Calculated properties

- CoSiO3 (R-3), ion: Cu, by: interstitial, directions: 1: a search for hops corrected in HSE06 (with a learned potential, which alone relaxed some or all structures) migration barrier for interstitial Cu along the easiest path, by HSE06 0.96 eV
- Mg4 O9 Sb2 (P-3c1, trigonal): HSE06 computed least direct gap 4.86 eV
- Al3 Ni4 Si1 (R3, rhombohedral), (21-31) surface plane: RPBE (remark: on the NiAl side of (21−31), O next to Al, H to Ni) barrier to splitting gaseous H2O in RPBE 0.19 eV, barrier to splitting adsorbed H2O in RPBE 0.52 eV, transition-state energy for splitting H2O in RPBE 0.19 eV, energy of H2O's fragments side by side in RPBE -1.20 eV
- Ge3Se5F2 (P-1): r2SCAN+rVV10 bulk modulus 17 GPa
- Li4RhIrPd8Ag6In12 (F-43m): rev-vdW-DF2 volume 17.4 Å³ per atom
- Ca4 F4 O8 W1 Y2 (P-1, triclinic): HSE06 computed least direct gap 5.05 eV, computed band gap with spin-orbit coupling 4.93 eV
- Nd4Bi3Te (I4/mmm): r2SCAN+rVV10 bulk modulus 59 GPa
- Gd4IrTe3 (I-43m): r2SCAN+rVV10 magnetic moment 0.00 μB per atom